First-principles data

## amorphous InGaZnO4, O atom (neighbours Ga at 1.95 Å (which has 5 O), Zn at 2.01 Å (5 O), Zn at 2.06 Å (3 O), Zn at 2.07 Å (4 O), In at 2.42 Å (6 O); 2.46 Å from the defect) at an O vacancy holding two H (charge +1; as two H on metals; the missing O was bonded to 1 Ga and 3 Zn; nearest metals Zn at 1.8 Å, Zn at 1.9 Å, Zn at 2.6 Å, Ga at 3.1 Å and In at 3.4 Å)
r²SCAN results
remark: a learned potential made the glass; the structure isn't a minimum in HSE06; this form is never the stable one in HSE06
isotropic ¹⁷O hyperfine coupling: -33.2 MHz
principal ¹⁷O hyperfine value (smallest in size): -12.4 MHz
principal ¹⁷O hyperfine value (middle in size): -12.8 MHz
principal ¹⁷O hyperfine value (largest in size): -74.5 MHz

## amorphous Ga-Zn oxide (Ga:Zn = 2:1), O atom (neighbours Ga at 1.82 Å (which has 3 O), Ga at 1.90 Å (4 O), Ga at 1.96 Å (5 O); 2.89 Å from the defect) at an O vacancy (charge +1; the missing O was bonded to 2 Ga and 1 Zn; nearest metals Ga at 1.9 Å, Zn at 2.0 Å, Ga at 2.2 Å, Ga at 3.2 Å and Ga at 3.5 Å)
LAK on r2SCAN geometries results
remark: not checked against measurements; a learned potential made the glass; this form is never the stable one in HSE06
isotropic ¹⁷O hyperfine coupling: -71.0 MHz
principal ¹⁷O hyperfine value (smallest in size): -56.0 MHz
principal ¹⁷O hyperfine value (middle in size): -57.0 MHz
principal ¹⁷O hyperfine value (largest in size): -101 MHz

## non-crystalline In–Ga–Zn oxide with [In]:[Ga]:[Zn] = 2:3:1, O atom (neighbours In at 2.06 Å (which has 6 O), In at 2.09 Å (4 O), In at 2.12 Å (6 O); 3.33 Å from the defect) at an O vacancy holding one H (charge 0; as H on metal; the missing O was bonded to 2 In and 2 Ga; nearest metals In at 1.7 Å, Zn at 1.8 Å, Ga at 2.2 Å, Ga at 3.2 Å and Ga at 3.6 Å)
HSE06 on r2SCAN geometries results
remark: not checked against measurements; a learned potential made the glass; it may ionize in a larger cell; this form is never the stable one in HSE06
isotropic ¹⁷O hyperfine coupling: -58.5 MHz
principal ¹⁷O hyperfine value (smallest in size): -47.8 MHz
principal ¹⁷O hyperfine value (middle in size): -47.9 MHz
principal ¹⁷O hyperfine value (largest in size): -79.6 MHz

## amorphous gallium-zinc oxide (5:1 Ga:Zn), O atom (neighbours Ga at 1.86 Å (which has 3 O), Ga at 1.87 Å (4 O), Zn at 2.05 Å (4 O); 2.74 Å from the defect) at an O vacancy (charge +1; the missing O was bonded to 3 Ga; nearest metals Ga at 1.5 Å, Ga at 1.9 Å, Ga at 2.2 Å, Ga at 3.2 Å and Ga at 3.6 Å)
r²SCAN results
remark: not checked against measurements; a learned potential made the glass; this form is never the stable one in HSE06
isotropic ¹⁷O hyperfine coupling: -66.0 MHz
principal ¹⁷O hyperfine value (smallest in size): -49.0 MHz
principal ¹⁷O hyperfine value (middle in size): -50.0 MHz
principal ¹⁷O hyperfine value (largest in size): -99.0 MHz